DFT results

Compound	Symmetry	measured	Functional	Remark	Magnetic moment [Bohr magnetons per atom]
half-Heusler MnIrSb	F-43m, no. 216	saturation moment per atom 1.27 μB (C1_b half-Heusler)	r²SCAN	the magnetic order is undecided	1.15
CaBiO2Br	P21/m	-	r²SCAN	-	0.00
LaPd3Al2	P6mm	-	r²SCAN	-	0.00
tetragonal In1 Na1 Se4 Zn2	I-4, no. 82	-	r²SCAN	-	0.00
orthorhombic Fe2 K1 S3	Cmcm, no. 63	-	r²SCAN	-	0.00
cubic double perovskite Sr2CrRuO6	-	-	r²SCAN+rVV10	-	0.00
cubic Mn1 Os1 Si2	Fm-3m, no. 225	-	r²SCAN	-	0.15
orthorhombic As3 Cs2 Mo1 Tc2	Amm2, no. 38	-	r²SCAN+rVV10	-	0.00